* triclinic Sn₂VTe₄ in P1̄, No. 2: PET-OMat-S (machine-learned potential) bulk modulus B 40 GPa
* cubic lead zinc tungstate (Pb₂ZnWO₆) in Fm3̄m, No. 225: DFT (PBEsol) bulk modulus B 156 GPa
* tetragonal MgY₂ in I4/mmm, No. 139: SevenNet-0 (machine-learned potential) bulk modulus B 42 GPa
* tetragonal GaBAs₂ in P4̄m2, No. 115: PBEsol+D3(BJ) bulk modulus B 102 GPa
* tetragonal Ta₃Sb₄ in I4/mmm, No. 139: PET-OMAD-S (machine-learned potential) bulk modulus B 115 GPa
* monoclinic InScSe₂ in C2/m, No. 12: PET-MAD-S 1.6 (machine-learned potential) bulk modulus B 38 GPa
* trigonal Ag₂Cu₇ in P3̄1m, No. 162: r2SCAN meta-GGA bulk modulus B 143 GPa
* rhombohedral KFeO₃ in R3̄, No. 148: MACE-MPA-0+D3(BJ) (machine-learned potential) bulk modulus B 51 GPa